Simulation summary

cubic InP in F-43m was studied in Boltzmann equation in r2SCAN+rVV10, where its relative coherence contribution to the lattice thermal conductivity at 300 K (BTE, r2SCAN) equals 0.40 %, its ratio of largest to smallest principal lattice thermal conductivity at 300 K from the phonon Boltzmann equation at the r²SCAN level equals 1.00, its lowest principal lattice thermal conductivity at 300 K from the phonon Boltzmann equation with r2SCAN force constants equals 70.79 W/m·K, its average relative linewidth ⟨Γ/ω⟩ at 300 K from the r2SCAN phonon Boltzmann equation equals 0.28 % and its Tr(κ_L)/3 at 300 K from DFT (r2SCAN) and the Boltzmann transport equation equals 70.79 W/m·K. Experiment gives it a thermal conductivity of 70 W/(m K) (cubic).

Within DFT (r2SCAN), the (100) surface plane of orthorhombic SrCaPb in Pnma is found to have a valence band maximum below the vacuum level of 2.41 eV.

Within Meep, on r2SCAN+rVV10, BaSnSb2 in I4/mcm is found to have a wire-grid polarisation extinction ratio for 193 nm light of 12.2 dB and a TM transmittance of the wire-grid polarizer at 193 nm of 28 %.

monoclinic Li5ReO5 in C2/m was studied in DFT (r2SCAN), where its E_form equals -2.02 eV/atom.

hexagonal BaPd3Au2 in P6/mmm was studied in DFT (r2SCAN), where its E_form equals -0.53 eV/atom.

Within DFT (r2SCAN), the (103) surface of ScZr2N2 in Immm is found to have a work function Φ of 2.90 eV.

Within DFT (r2SCAN), monoclinic Cu2HgSiTeS3 in Cm is found to have a mass per unit volume of 5.66 g/cm³, a decomposition energy (negative if stable) of 91 meV per atom and a cohesive energy (E_coh) of 3.38 eV/atom.

Within Boltzmann equation in the hybrid HSE06, rutile-type MnF2 (temperature: 300) is found to have a phonon ⟨Γ/ω⟩ at 300 K (HSE06, BTE) of 3.25 % and a fractional contribution of the wave-like channel to κ_ph at T = 300 K (BTE, HSE06 force constants) of 5.19 %.

Within r2SCAN+rVV10, tetragonal CdIn2GeN4 in I-42m is found to have an atomic volume of 14.2 Å³/atom.

Within hybrid DFT (HSE06), SrCaTi2O6 in Cmcm is found to have a calculated lowest direct bandgap of 3.61 eV, a calculated band gap in the presence of spin-orbit coupling of 3.59 eV, a mass per unit volume of 4.63 g/cm³ and a decomposition energy (negative if stable) of 14 meV per atom.

tetragonal ZnInAlS4 in I-4 was studied in r2SCAN, of the electrons alone, at long wavelengths, where its optical anisotropy Δn equals 0.014 and its refractive index n equals 2.258.

Rb2Sn2O3 in I213 was studied in hybrid DFT (HSE06), where its calculated energy band gap equals 2.04 eV.

The (102) surface plane of tetragonal CuZn2AlS4 in I-42m was studied in DFT (r2SCAN), where its E_surf equals 0.64 J/m^2.

Within phonons alone in r2SCAN, at 300 K, monoclinic Sr2CaSi2N2 in P21/m is found to have an electron mean free path λ at 300 K (r2SCAN) of 16.0 nm.

Within DFT (r2SCAN), the (10-11) surface plane of hexagonal ThSi2 in P6/mmm is found to have an E_surf of 0.97 J/m^2.

Within DFT (r2SCAN), the (132) surface of Mn5Co6As in Cmmm is found to have an E_surf of 2.24 J/m^2.

Within HSEsol, MgCdSe2 in P-4m2 is found to have a calculated lowest direct bandgap of 2.40 eV, a calculated band gap in the presence of spin-orbit coupling of 2.26 eV, a mass per unit volume of 4.55 g/cm³ and a decomposition energy (negative if stable) of 16 meV per atom.

Within Boltzmann equation in r2SCAN, with Al's mass set to 63.5, chalcopyrite CuAlS2 in I-42d (temperature: 300, mass of: Al, mass: 63.5) is found to have a wave-like tunneling fraction of the lattice thermal conductivity at 300 K from the Boltzmann transport equation in r2SCAN with the mass of one element altered of 2.00 %, a relative weight of four-phonon processes in the scattering of heat-conducting phonons at 300 K after changing the mass of one atomic species (r2SCAN Boltzmann transport) of 14.0 %, a Λ_50 at 300 K (phonon BTE, r2SCAN, mass of one element changed) of 197.7 nm, a κ_ph,a (300 K, r2SCAN BTE, modified mass for one atomic species) of 9.16 W/m·K, a b-axis lattice thermal conductivity at 300 K (BTE, r2SCAN) with the atomic mass of one element changed of 9.16 W/m·K and a c-axis lattice thermal conductivity at 300 K from the Boltzmann transport equation in r2SCAN with the atomic mass of one element altered of 9.53 W/m·K.

Within Boltzmann equation in the hybrid HSE06, with Sr's mass set to 300, triclinic SrV4O10 in P-1 (temperature: 300, mass of: Sr, mass: 300.0) is found to have a phonon ⟨Γ/ω⟩ at 300 K (HSE06, BTE, modified mass for one element) of 2.32 %, a wave-like tunneling fraction of κ_L at 300 K from the HSE06 Boltzmann transport equation with one element's atomic mass altered of 21.19 %, a HSE06-BTE ratio of four-phonon to total scattering for heat-conducting modes at T = 300 K, with the mass of one atomic species altered of 6.9 % and a Λ_50% of κ_L accumulation (300 K, BTE, HSE06, one element's mass changed) of 11.9 nm.

Within DD-RSH-CAM with spin-orbit coupling, Cu2InBSe4 in I-4 is found to have a calculated bandgap difference (lowest direct − fundamental, DD-RSH-CAM) of 0.00 eV.

Within r2SCAN+rVV10, Sc4Al4O11 in P1 is found to have an upper phonon energy cutoff capturing nine-tenths of the lattice contribution to screening of 96 meV.

Within DFT (PBEsol), MnP-type VAs is found to have a mass per unit volume of 7.11 g/cm³, a decomposition energy (negative if stable) of -7 meV per atom and a density of states at the Fermi level of 0.46 per eV per atom. Experimentally, VAs (Pnma) has a density of 6.28 g/cm³.

Within r2SCAN+U, triclinic CrNb(P2O7)2 in P1 is found to have a modulus of rigidity (G) of 43 GPa and a Young's modulus E of 107 GPa.

tetragonal Al2MoO6 in P42/mnm (wavelength: 193, thickness: 2000, diameter: 80, bias: 5, gap: HSE06, bands: hse06) was studied in a photodiode's simulation (drift-diffusion, with HSE06's gap and carriers and r2SCAN's spectrum), where its photodiode 3 dB bandwidth equals 2.76 GHz, its QE at 193 nm equals 100 %, its bandwidth-efficiency product equals 2.76 GHz and its photodiode saturation current density equals 365.9 A/cm².

AgBi3 in Imm2 was studied in r2SCAN+rVV10, from the Fermi surface, where its ⟨ħω_p⟩ equals 5.93 eV.

rhombohedral Sr3YIr8 in R3m was studied in DFT (r2SCAN), where its modulus of rigidity (G) equals 58 GPa and its Young's modulus E equals 157 GPa.

Within r2SCAN+DMFT at 600 K with a fixed double counting, tetragonal Mn5FeCo4 in P4/mmm is found to have a visible light transmittance of a 10 nm metal film (DMFT) of 17 %, an energy gap of the paramagnetic phase in the DMFT optical-response calculation of 0.0 eV, a DMFT optical conductivity integrated up to 0.5 eV, normalized to the band-structure value of 41 %, a DMFT absorption coefficient at 5000 nm of 30.2 per μm, a R(5000 nm) from DMFT of 85 % and a solar absorptance α_s of a planar surface (DMFT) of 31.1 %.

tetragonal Sc4Ga2O in I4/mmm was studied in Boltzmann equation in r2SCAN, where its relative coherence contribution to the lattice thermal conductivity at 300 K (BTE, r2SCAN) equals 2.29 % and its average relative linewidth ⟨Γ/ω⟩ at 300 K from the r2SCAN phonon Boltzmann equation equals 1.28 %.

Ag2SnSeS2 in Cmc21 was studied in HSE06, on the structure from r2SCAN, where its high-frequency dielectric constant (HSE06) equals 6.90.

orthorhombic KLi2P in Pmmn was studied in r2SCAN+rVV10, where its atomic volume equals 21.4 Å³/atom.

monoclinic GaCrO3 in C2/m was studied in HSEsol, where its E_form equals -2.25 eV/atom.

Within r2SCAN+DMFT at 600 K with J = 1.2 eV and a fixed double counting, paramagnetic, with an assumed rate for phonons, hexagonal MnCoGe in P63mc (j: 1.2, double counting: fixed, bands: r2scan, kelvin: 600) is found to have a DMFT resistivity in the paramagnetic state at 600 K of 121 μΩ·cm and a paramagnetic DMFT Seebeck coefficient at 600 K of 8 μV/K.